Simulation summary

reaction Ni(CH3CH(CH2)CH3)Cl* → Ni(CH3C(CH2)CH3)Cl* + H* on Al/Ni-terminated NiAl(110) by harmonic transition-state theory on rev-vdW-DF2 (remark: this method missed its lab check on barriers; the barrier may be too low, as DFT didn't follow the whole path) -> log₁₀ of the forward rate constant kf (s⁻¹) at 200 °C 9.3, log₁₀ of the forward rate constant kf (s⁻¹) at 300 °C 9.9, log₁₀ of the forward rate constant kf (s⁻¹) at 400 °C 10.4, common logarithm of the rate constant of the back reaction in s⁻¹ per site, at 300 °C and unit coverages 6.2
the reaction SiBrI* → SiI* + Br* on Si-terminated C49-TiSi2(021) (axes a < c < b) by harmonic transition-state theory on RPBE//rev-vdW-DF2 (remark: the surface itself rearranges) -> log₁₀ of the forward rate constant kf (s⁻¹) at 200 °C 10.3, log₁₀ of the forward rate constant kf (s⁻¹) at 300 °C 10.6, log₁₀ of the forward rate constant kf (s⁻¹) at 400 °C 10.9, common logarithm of the rate constant of the back reaction in s⁻¹ per site, at 300 °C and unit coverages 2.8
the reaction NH3* → NH2* + H* on Rh(111) precovered with 6.0 N per nm², 1.01 nm² cell by harmonic transition-state theory on rev-vdW-DF2 (remark: this method missed its lab check on clean surfaces' barriers; the layer has a lower arrangement that the search missed) -> log₁₀ of the forward rate constant kf (s⁻¹) at 200 °C -3.3, log₁₀ of the forward rate constant kf (s⁻¹) at 300 °C -0.4, log₁₀ of the forward rate constant kf (s⁻¹) at 400 °C 1.7, log10(sr) at 300 °C, with sr the reactive sticking coefficient without blocking by the layer -4.9
reaction Ru(Me-amd)* → Ru(CH3NC(CH3)NCH2)* + H* on Ru(10-11), Me-amd: N,N'-dimethylacetamidinate by harmonic transition-state theory on RPBE//rev-vdW-DF2 -> log₁₀ of the forward rate constant kf (s⁻¹) at 200 °C 11.7, log₁₀ of the forward rate constant kf (s⁻¹) at 300 °C 12.1, log₁₀ of the forward rate constant kf (s⁻¹) at 400 °C 12.3, common logarithm of the rate constant of the back reaction in s⁻¹ per site, at 300 °C and unit coverages 4.8
HCOOH* + F* → HCOO* + HF* on W(110) by harmonic transition-state theory on RPBE//rev-vdW-DF2 -> 200 °C forward rate constant per site at unit coverages, log10(k/s⁻¹) 9.7, 300 °C forward rate constant per site at unit coverages, log10(k/s⁻¹) 10.2, 400 °C forward rate constant per site at unit coverages, log10(k/s⁻¹) 10.5
reaction Ta(N(CH3)2)3(NH)* → Ta(N(CH3)2)3* + NH* on N-terminated ε-TaN(10-11) by harmonic transition-state theory on rev-vdW-DF2 (remark: this method missed its lab check on barriers; the saddle has no imaginary mode on a rigid slab) -> log₁₀ of the forward rate constant kf (s⁻¹) at 200 °C 1.5, log₁₀ of the forward rate constant kf (s⁻¹) at 300 °C 3.4, log₁₀ of the forward rate constant kf (s⁻¹) at 400 °C 4.7, common logarithm of the rate constant of the back reaction in s⁻¹ per site, at 300 °C and unit coverages 3.2
*AlClF → *AlF + *Cl on RuAl(100) (Al-terminated) by harmonic transition-state theory on optB88-vdW//rev-vdW-DF2 (remark: the same calculation in rev-vdW-DF2 missed its lab check on barriers) -> log₁₀ of the forward rate constant kf (s⁻¹) at 200 °C 9.4, log₁₀ of the forward rate constant kf (s⁻¹) at 300 °C 10.0, log₁₀ of the forward rate constant kf (s⁻¹) at 400 °C 10.4, common logarithm of the rate constant of the back reaction in s⁻¹ per site, at 300 °C and unit coverages 11.3
C2H2* + O* → CHC* + OH* on Ir(211) by harmonic transition-state theory on r2SCAN+rVV10//rev-vdW-DF2 (remark: the same calculation in rev-vdW-DF2 missed its lab check on barriers) -> 200 °C forward rate constant per site at unit coverages, log10(k/s⁻¹) -7.6, 300 °C forward rate constant per site at unit coverages, log10(k/s⁻¹) -3.9, 400 °C forward rate constant per site at unit coverages, log10(k/s⁻¹) -1.3, common logarithm of the rate constant of the back reaction in s⁻¹ per site, at 300 °C and unit coverages -5.4
reaction Al(N(CH3)2)2(Cp)* → Al(N(CH3)2)(Cp)* + N(CH3)2* on Al-terminated Al3Ti(110) by harmonic transition-state theory on optB88-vdW//rev-vdW-DF2 (remark: the same calculation in rev-vdW-DF2 missed its lab check on barriers) -> log₁₀ of the forward rate constant kf (s⁻¹) at 200 °C 8.8, log₁₀ of the forward rate constant kf (s⁻¹) at 300 °C 9.6, log₁₀ of the forward rate constant kf (s⁻¹) at 400 °C 10.2, common logarithm of the rate constant of the back reaction in s⁻¹ per site, at 300 °C and unit coverages 5.0, log10 of the reactive uptake coefficient per gas-surface collision at T = 300 °C 0.0
the reaction SiH4* + F* → SiH3* + HF* on Si-terminated tetragonal MoSi2(112) by harmonic transition-state theory on r2SCAN+rVV10//rev-vdW-DF2 (remark: the same calculation in rev-vdW-DF2 missed its lab check on barriers) -> 200 °C forward rate constant per site at unit coverages, log10(k/s⁻¹) -9.2, 300 °C forward rate constant per site at unit coverages, log10(k/s⁻¹) -5.6, 400 °C forward rate constant per site at unit coverages, log10(k/s⁻¹) -3.1, common logarithm of the rate constant of the back reaction in s⁻¹ per site, at 300 °C and unit coverages 2.8
reaction Mo(N(CH3)2)4* + O* → Mo(CH3NCH2)(N(CH3)2)3* + OH* on Mo(111) by harmonic transition-state theory on rev-vdW-DF2 (remark: this method missed its lab check on barriers) -> 200 °C forward rate constant per site at unit coverages, log10(k/s⁻¹) 6.8, 300 °C forward rate constant per site at unit coverages, log10(k/s⁻¹) 7.8, 400 °C forward rate constant per site at unit coverages, log10(k/s⁻¹) 8.5, common logarithm of the rate constant of the back reaction in s⁻¹ per site, at 300 °C and unit coverages 4.2
loss of a C atom from CCCCC* to the Si-terminated TaSi2(10-12) surface, leaving CCCC* + C* by harmonic transition-state theory on optB88-vdW//rev-vdW-DF2 (remark: the same calculation in rev-vdW-DF2 missed its lab check on barriers; the surface itself rearranges) -> log₁₀ of the forward rate constant kf (s⁻¹) at 200 °C -0.3, log₁₀ of the forward rate constant kf (s⁻¹) at 300 °C 2.0, log₁₀ of the forward rate constant kf (s⁻¹) at 400 °C 3.6, common logarithm of the rate constant of the back reaction in s⁻¹ per site, at 300 °C and unit coverages -1.9
*SiHCH₃ → *SiCH₃ + *H on t-WSi₂(112) (tetragonal phase, Si-terminated) by harmonic transition-state theory on r2SCAN+rVV10//rev-vdW-DF2 (remark: the same calculation in rev-vdW-DF2 missed its lab check on barriers; the barrier may be too low, as DFT didn't follow the whole path) -> log₁₀ of the forward rate constant kf (s⁻¹) at 200 °C 7.2, log₁₀ of the forward rate constant kf (s⁻¹) at 300 °C 8.2, log₁₀ of the forward rate constant kf (s⁻¹) at 400 °C 8.9, common logarithm of the rate constant of the back reaction in s⁻¹ per site, at 300 °C and unit coverages 5.6
the reaction Ti(NH3)F4* → Ti(NH2)(HF)F3* on N/Ti-terminated TiN(100) by harmonic transition-state theory on r2SCAN+rVV10//rev-vdW-DF2 (remark: the same calculation in rev-vdW-DF2 missed its lab check on barriers) -> log₁₀ of the forward rate constant kf (s⁻¹) at 200 °C -3.5, log₁₀ of the forward rate constant kf (s⁻¹) at 300 °C -0.7, log₁₀ of the forward rate constant kf (s⁻¹) at 400 °C 1.3, base-10 logarithm of the reverse reaction rate constant in s⁻¹ at 300 °C 11.7
dissociation of adsorbed Al(CH3)ClF into adsorbed Al(CH3)F and an adsorbed Cl atom on Al-terminated γ-TiAl(110) by harmonic transition-state theory on r2SCAN+rVV10//rev-vdW-DF2 (remark: the same calculation in rev-vdW-DF2 missed its lab check on barriers; the slab's lower magnetic state isn't used) -> log₁₀ of the forward rate constant kf (s⁻¹) at 200 °C 9.6, log₁₀ of the forward rate constant kf (s⁻¹) at 300 °C 10.1, log₁₀ of the forward rate constant kf (s⁻¹) at 400 °C 10.5, common logarithm of the rate constant of the back reaction in s⁻¹ per site, at 300 °C and unit coverages 11.9, log10 of the reactive uptake coefficient per gas-surface collision at T = 300 °C 0.0
dissociation of adsorbed SiH3 into adsorbed SiH2 and an adsorbed H atom on Si-terminated MnP-type RhSi(011) (axes b < a < c) by harmonic transition-state theory on RPBE//rev-vdW-DF2 -> log₁₀ of the forward rate constant kf (s⁻¹) at 200 °C 11.0, log₁₀ of the forward rate constant kf (s⁻¹) at 300 °C 11.4, log₁₀ of the forward rate constant kf (s⁻¹) at 400 °C 11.6, common logarithm of the rate constant of the back reaction in s⁻¹ per site, at 300 °C and unit coverages 10.3